DFT results

DFT-PBE run on R8 germanium, Si_Ge (site 1 of 2), 1/32 substitution finished: substitution energy E_sub = 0.28 eV
MACE-MPA-0 (machine-learned potential) run on trigonal TiAsCl (space group #156), Sc_Ti, doped at 1 in 9, biaxially strained by -1% in the (0001) plane (remark: doubtful: it includes the strain energy of another functional's geometry) finished: substitution energy E_sub = -0.89 eV
PET-OMat-S (machine-learned potential) run on orthorhombic SnSiO4 (space group #65), Sb_Sn, 1/4 substitution finished: substitution energy E_sub = 1.89 eV
MACE-MPA-0 (machine-learned potential) run on tetragonal Ti2CN (space group #123), Zr_Ti (next to 4 C and 2 N), 1/16 substitution finished: substitution energy E_sub = 0.71 eV
DFT-r2SCAN run on trigonal Li2RbH3 (space group #164), Mg_Li, 1/8 substitution finished: substitution energy E_sub = 1.09 eV
DFT-PBE run on hexagonal hafnium carbide (HfC) (space group #194), Sn_Hf, 1/16 substitution finished: substitution energy E_sub = 4.21 eV
DFT-PBEsol run on tetragonal magnesium oxide (MgO) (space group #136), Fe_Mg, 1/16 substitution (remark: doubtful: it includes the strain energy of another functional's geometry) finished: substitution energy E_sub = 3.47 eV
DFT (LDA) run on akimotoite (magnesium metasilicate) (space group #148), Au_Mg, 1/14 substitution finished: substitution energy E_sub = 8.68 eV
PET-MAD-S 1.6 (machine-learned potential) run on tetragonal BiInCa4 (space group #99), Sc_Ca (next to 1 Bi, 8 Ca and 4 In), 1/16 substitution finished: substitution energy E_sub = 0.97 eV
DFT-PBE run on tetragonal Bi2AlIn (space group #115), Si_Al, 1/8 substitution (remark: doubtful: it includes the strain energy of another functional's geometry) finished: substitution energy E_sub = 0.79 eV
MACE-MPA-0 (machine-learned potential) run on CuCr2Se4 (space group I41/amd), Ag substituting for Cu, 1 in 4 finished: substitution energy E_sub = 0.43 eV
DFT-r2SCAN run on MgZnSn2O6 (space group R3), Sb substituting for Sn (site 2 of 2), 1 in 8 finished: substitution energy E_sub = 2.19 eV